Crystal & Symmetry & Method & Result \\
\hline
ScAgZnAl & F-43m & PBEsol & C$_{44}$ 62.26 GPa; direction-averaged Drude plasma frequency 5.546 eV; ⟨ρλ⟩ (orientational average) 12.76 10⁻¹⁶ Ω m²; Hill-averaged Poisson ratio 0.334; polycrystalline longitudinal sound velocity 4.957 km s⁻¹; v$_{t}$ (polycrystal) 2.477 km s⁻¹ \\
MoNbCSn & P-3m1, No. 164 & PET-MAD-S 1.6 (machine-learned potential) & C$_{44}$ 84.29 GPa; Hill-averaged Poisson ratio 0.282; polycrystalline longitudinal sound velocity 5.332 km s⁻¹; v$_{t}$ (polycrystal) 2.939 km s⁻¹; θ$_{D}$^el 392.7 K \\
LaCo4Al3 & R-3m & PET-OMat-S (machine-learned potential) & C$_{44}$ 16.00 GPa; Hill-averaged Poisson ratio 0.355 \\
Mg$_{3}$ZnSe$_{4}$ & P-43m, No. 215 & PBEsol & C$_{44}$ 24.58 GPa; Hill-averaged Poisson ratio 0.350; polycrystalline longitudinal sound velocity 4.466 km s⁻¹; v$_{t}$ (polycrystal) 2.146 km s⁻¹; θ$_{D}$^el 245.0 K \\
ZrRhBi & F-43m & optB88-vdW & C$_{44}$ 48.61 GPa; Hill-averaged Poisson ratio 0.323; polycrystalline longitudinal sound velocity 4.374 km s⁻¹; v$_{t}$ (polycrystal) 2.235 km s⁻¹; θ$_{D}$^el 265.0 K \\
CaZrTiPt$_{2}$ & I-4m2, No. 119 & PET-OMAD-S (machine-learned potential) & C$_{44}$ 20.79 GPa; Hill-averaged Poisson ratio 0.377; polycrystalline longitudinal sound velocity 4.157 km s⁻¹; v$_{t}$ (polycrystal) 1.845 km s⁻¹; θ$_{D}$^el 223.9 K \\
Ta$_{3}$AlB$_{8}$ & P6/mmm, No. 191 & PET-OMAD-S (machine-learned potential) & C$_{44}$ 80.47 GPa; Hill-averaged Poisson ratio 0.264; polycrystalline longitudinal sound velocity 6.361 km s⁻¹; v$_{t}$ (polycrystal) 3.604 km s⁻¹; θ$_{D}$^el 575.2 K \\
Mg$_{5}$Se$_{2}$Te$_{3}$ & I-4m2, No. 119 & MACE-MPA-0 (machine-learned potential) & C$_{44}$ 19.55 GPa; Hill-averaged Poisson ratio 0.343; polycrystalline longitudinal sound velocity 4.153 km s⁻¹; v$_{t}$ (polycrystal) 2.030 km s⁻¹; θ$_{D}$^el 215.7 K \\
InMgF$_{3}$ & Pm-3m, No. 221 & PBEsol & C$_{44}$ 38.82 GPa; Hill-averaged Poisson ratio 0.294; polycrystalline longitudinal sound velocity 5.067 km s⁻¹; v$_{t}$ (polycrystal) 2.736 km s⁻¹; θ$_{D}$^el 382.6 K \\
Sc$_{2}$MgZn & P4/mmm, No. 123 & PET-MAD-S 1.6 (machine-learned potential) & C$_{44}$ 58.35 GPa; Hill-averaged Poisson ratio 0.251; polycrystalline longitudinal sound velocity 5.527 km s⁻¹; v$_{t}$ (polycrystal) 3.187 km s⁻¹; θ$_{D}$^el 383.2 K \\
NaGaSnS$_{4}$ & I-4, No. 82 & PET-OMAD-S (machine-learned potential) & C$_{44}$ 8.99 GPa; Hill-averaged Poisson ratio 0.336; polycrystalline longitudinal sound velocity 3.081 km s⁻¹; v$_{t}$ (polycrystal) 1.532 km s⁻¹; θ$_{D}$^el 173.6 K \\
Cd$_{2}$InN & R-3m, No. 166 & SevenNet-l3i5 (machine-learned potential) & C$_{44}$ 12.69 GPa; Hill-averaged Poisson ratio 0.380; polycrystalline longitudinal sound velocity 3.184 km s⁻¹; v$_{t}$ (polycrystal) 1.402 km s⁻¹; θ$_{D}$^el 174.6 K \\
CdHg$_{4}$Se$_{2}$Te$_{3}$ & R3m, No. 160 & MACE-MPA-0 (machine-learned potential) & C$_{44}$ 11.44 GPa; Hill-averaged Poisson ratio 0.338; polycrystalline longitudinal sound velocity 2.807 km s⁻¹; v$_{t}$ (polycrystal) 1.389 km s⁻¹; θ$_{D}$^el 142.5 K \\
Ba$_{2}$Mg$_{2}$As$_{2}$O & P6$_{3}$/mmc, No. 194 & PET-OMat-S (machine-learned potential) & C$_{44}$ 35.42 GPa; Hill-averaged Poisson ratio 0.255; polycrystalline longitudinal sound velocity 4.304 km s⁻¹; v$_{t}$ (polycrystal) 2.470 km s⁻¹; θ$_{D}$^el 276.9 K \\
La$_{5}$NaS$_{8}$ & I-4, No. 82 & PET-OMat-S+D3(BJ) (machine-learned potential) & C$_{44}$ 33.38 GPa; Hill-averaged Poisson ratio 0.272; polycrystalline longitudinal sound velocity 4.892 km s⁻¹; v$_{t}$ (polycrystal) 2.740 km s⁻¹; θ$_{D}$^el 319.4 K \\
Co2Al2Si & P-3m1 & MACE-MPA-0 (machine-learned potential) & C$_{44}$ 104.3 GPa; Hill-averaged Poisson ratio 0.278; polycrystalline longitudinal sound velocity 7.785 km s⁻¹; v$_{t}$ (polycrystal) 4.319 km s⁻¹; θ$_{D}$^el 609.5 K \\